Calculated properties

Within r2SCAN+rVV10 with HSE06 band edges, cubic BaF<sub>2</sub>(110) grown on cubic Y<sub>2</sub>O<sub>3</sub>(110) is found to have a valence offset (film less substrate) of -2.89 eV and a conduction offset (film less substrate) of 0.265 eV.
trigonal MgO<sub>2</sub>H<sub>2</sub>(0001) grown on hexagonal MoS<sub>2</sub>(0001) was studied in r2SCAN+rVV10 with HSE06 band edges, where its valence offset (film less substrate) equals -0.272 eV and its conduction offset (film less substrate) equals 4.83 eV.